First-principles data

crystal & symmetry & system & method & result \\
\hline
monoclinic CaGa$_{2}$O$_{4}$ & P2$_{1}$/m & - & DFT-HSE06 & calculated bandgap 5.08 eV \\
hexagonal Ti$_{3}$Rh$_{3}$Si$_{2}$P & P$\bar{6}$ & - & r2SCAN+rVV10 & theoretical density 7.11 g/cm^3; cohesive energy 6.14 eV per atom; density of states at the Fermi level 0.796 per eV per atom \\
trigonal Nb$_{6}$V$_{3}$O$_{11}$ & P$\bar{3}$m1 & - & PBEsol, on the structure from r2SCAN+U & PBEsol high-frequency dielectric constant 20.83 \\
tetragonal CoSc$_{6}$N$_{4}$ & I4/mmm & (110) surface & DFT-r2SCAN & surface energy σ 1.43 J/m2 \\
ScB & R-3m & spin-orbit: if heavy & isotropic Eliashberg theory in r2SCAN & T$_{c}$ (isotropic Migdal–Eliashberg) 0.0 K \\
orthorhombic Zn$_{3}$In$_{2}$MoO$_{9}$ & Cmcm & - & DFT-HSE06 & net magnetic moment μ 0.00 Bohr magnetons per atom \\
triclinic PbBi$_{6}$O$_{12}$ & P1 & - & DFT-r2SCAN & formation energy from the elements -1.15 eV per atom \\
CsZnInTe3 & C2/c & (001) surface & r2SCAN+rVV10 & ionisation energy 4.60 eV \\